According to LAK ΔSCF on r²SCAN geometries, the metal atom (of those within 4 Å) whose 1s level changes most at an O vacancy (charge +2) in amorphous In-Ga-Zn-O (In:Ga:Zn = 4:2:3) (remark: not checked against measurements; a learned potential made the glass; some sites include a lasting rearrangement of the glass) has an In 3d binding energy shift scatter (1σ, 8 sites where the selected atom is In) of 0.12 eV.
According to HSE06 ΔSCF on r²SCAN geometries, the metal atom (of those within 4 Å) whose 1s level changes most at interstitial H (charge +1) in amorphous In-Ga-Zn-O (In:Ga:Zn = 3:2:1) (remark: not checked against measurements; a learned potential made the glass; some sites include a lasting rearrangement of the glass) has an In 3d binding energy shift scatter (1σ, 4 sites where the selected atom is In) of 0.31 eV.
According to HSE06 ΔSCF on r²SCAN geometries, the nearest metal to an H on metal at interstitial H (charge -1) in amorphous In-Ga-Zn oxide (In:Ga:Zn = 4:1:1) (remark: not checked against measurements; a learned potential made the glass; some sites aren't minima in HSE06; some sites include a lasting rearrangement of the glass; most sites probably have a lower form) has an In 3d binding energy shift scatter (1σ, 11 sites where the selected atom is In) of 0.19 eV.
At the HSE06 ΔSCF on r²SCAN geometries level, a metal with a share of the trapped electrons at interstitial H (charge -1; with two electrons trapped on metals) in amorphous In-Ga-Zn-O (In:Ga:Zn = 1:3:2) (remark: not checked against measurements; a learned potential made the glass; some sites may ionize in a larger cell; some sites include a lasting rearrangement of the glass; most sites are probably less stable than at charge +1) shows an In 3d binding energy shift scatter (1σ, 14 sites where the selected atom is In) of 0.27 eV.
At the LAK ΔSCF on r²SCAN geometries level, the nearest metal to an H on metal at interstitial H (charge -1) in amorphous In-Zn oxide (In:Zn = 1:1) (remark: not checked against measurements; a learned potential made the glass; some sites include a lasting rearrangement of the glass; most sites probably have a lower form) shows an In 3d binding energy shift scatter (1σ, 6 sites where the selected atom is In) of 0.36 eV.
According to LAK ΔSCF on r²SCAN geometries, the metal atom (of those within 4 Å) whose 1s level changes most at interstitial H (charge +1) in amorphous In-Ga-Zn-O (In:Ga:Zn = 5:1:6) (remark: not checked against measurements; a learned potential made the glass; some sites include a lasting rearrangement of the glass) has an In 3d binding energy shift scatter (1σ, 8 sites where the selected atom is In) of 0.33 eV and a Zn 2p binding energy shift scatter (1σ, 8 sites where the selected atom is Zn) of 0.35 eV.
According to r²SCAN ΔSCF, a metal with a share of the trapped electrons at an O vacancy holding one H (charge -1; with two electrons trapped on metals) in amorphous In-Zn oxide (In:Zn = 2:1) (remark: not checked against measurements; a learned potential made the glass; most sites may ionize in a larger cell; some sites aren't minima in HSE06; most sites include a lasting rearrangement of the glass; most sites are probably less stable than at charge +1) has an In 3d binding energy shift scatter (1σ, 4 sites where the selected atom is In) of 0.10 eV.
At the r²SCAN ΔSCF level, a metal with a share of the trapped electrons at an O vacancy holding one H (charge -1; with two electrons trapped on metals) in amorphous InGaZnO₄ with a low mass density of 5.24 g cm⁻³ (remark: not checked against measurements; a learned potential made the glass; some sites may ionize in a larger cell; some sites include a lasting rearrangement of the glass; most sites are probably less stable than at charge +1) shows an In 3d binding energy shift scatter (1σ, 23 sites where the selected atom is In) of 0.39 eV.